Calculated properties

Q: What does HSE06 ΔSCF on r²SCAN+rVV10 geometries give for a surface Zn atom (bonded to 4 O; 1.3 Å below the adsorbate-free surface's top heavy atom; one of 2 alike) beside reacted HCl (split into Cl (on Zn) and H (on O)) on hydroxylated wurtzite ZnO(0001) with a bridging OH density of 5.6 × 10¹⁴ cm⁻² (coverage 0.92 per nm²) (remark: its lab check passed, but had no case like this; the slab has an unscreened polarization field; the slab's own field lowers the top's lines by roughly 0.2 eV against the substrate's; other products may be lower)?
A: The Zn 2p3/2 CLS relative to the substrate component is 0.58 eV.